Formula & Symmetry & Case & Theory & Remark & Result \\
\hline
Sr$_2$PtPd$_3$Ga$_4$ & P$\bar{4}$m2, no. 115 & neutral $\mathrm{Pt_{Ga}}$ center (site 1 of 3), supercell size: 30 atoms & GGA-PBEsol & - & density of states N(E) averaged over approximately E$_F$ ± 0.4 eV 0.497 states/eV per atom \\
Tl2O & R-3m & sheet, 4 layers & r²SCAN+rVV10 & - & electron effective mass m* 0.35 mₑ \\
B$_3$NPAs & Cm, no. 8 & - & GGA-PBEsol & - & volume per atom 10.8 Å³/atom \\
Na$_2$Ga$_2$O$_2$SSe & Pm, no. 6 & neutral $\mathrm{Vac_{Se}}$ center, 32 atoms per supercell, pure elements as reference & GGA-PBEsol & - & E$_f$ 2.37 eV \\
(100) TiCo surface & Pnma, no. 62 & slab thickness = 10.4 Å & r²SCAN & - & density of states N(E) averaged over approximately E$_F$ ± 0.2 eV 0.779 states/eV per atom \\
cubic niobium-tin & - & $\mathrm{Hf_{Nb}}$ center, sublattice concentration 1/24 & rev-vdW-DF2 & doubtful: it includes the strain energy of another functional's geometry & substitution energy -0.04 eV \\
(110) TaNbCo surface & Fmmm, no. 69 & slab thickness = 6.4 Å & MACE-MPA-0 (machine-learned potential) & - & surface formation energy 2.48 J/m^2 \\
YCuO$_3$ & Pbcm, no. 57 & - & optB88-vdW & - & calculated widest DOS gap near the Fermi level E$_F$ 1.057 eV; calculated energy separation between the highest filled and lowest empty states 1.057 eV \\
Sc$_4$SiTe$_3$ & P2/c, no. 13 & neutral $\mathrm{Vac_{Si}}$ center, 32 atoms per supercell, pure elements as reference & r²SCAN & - & E$_f$ 3.33 eV \\
Ti$_2$MoAl$_3$ & Cmmm, no. 65 & - & PET-OMat-S (machine-learned potential) & - & volume per atom 15.8 Å³/atom \\
Ni$_3$AgCoCuSn$_2$ & Pm, no. 6 & - & GGA-PBEsol & - & magnetization M 0.09 μB per atom \\
SrAl$_2$Te$_4$ & P4/nbm, no. 125 & - & r²SCAN & - & volume per atom 33.8 Å³/atom \\